Calculated properties

polar orthorhombic (Pca21) Hf0.5Zr0.5O2 with Ce on 6.25% of the cation sites, (111) film at +1% biaxial strain, one quasi-random Hf15Zr15Ce2O64 cell by r2SCAN+rVV10 -> mean atomic charge of Ce from Bader analysis 2.41 e, mean atomic charge of Hf from Bader analysis 2.73 e, mean atomic charge of Zr from Bader analysis 2.69 e, mean atomic charge of O from Bader analysis -1.35 e